Computed values

| crystal | system | functional | remark | binding energy relative to 2 separated H interstitials 3.8 Å deep in amorphous HfO2 (positive for binding), with the Fermi level at the a-HfO2 CBM [eV] |
|---|---|---|---|---|
| O-deficient site (V_O) with 2 H added, close to the a-HfO2/a-SiO2 interface | 2.0 angstroms inside the HfO2 (amorphous) from interface 1 | DFT (r2SCAN) | one site in one model; not checked against measurements | -2.09 |